Compound, Symmetry, Case, Functional, Remark, Result
GaN, "P6_3mc, no. 186", "substitutional P on the N site at a mixed-type threading dislocation with b = a + c, Burgers vector 1/3⟨11-23⟩, line along [0001], glide plane (1-100), lowest core structure found, one defect per 10.4 Å of line", dielectric-dependent r2SCAN hybrid on r2SCAN geometries, "the same calculation in r2SCAN missed its lab check in Si; the core shifts or is rebuilt, so it depends on the defects' spacing; may not be converged with the cell's size", "segregation energy to the dislocation for charge state 0, sign chosen so that positive means attraction 3.34 eV"
Ge, "Fd-3m, no. 227", "substitutional Cu on the Ge site at the 90° Shockley partial dislocation, Burgers vector 1/6⟨112⟩, line along ⟨110⟩, glide plane (111), core structure: glide set, with the double-period reconstruction, one defect per 16.1 Å of line", HSE06 on r2SCAN geometries, the same calculation in r2SCAN missed its lab check in Si; an electronic state is unsure, "defect–dislocation binding energy at EF = EV + 0.04 eV, positive for attraction 1.21 eV; defect–dislocation binding energy at EF = EV + 0.61 eV, positive for attraction 0.96 eV"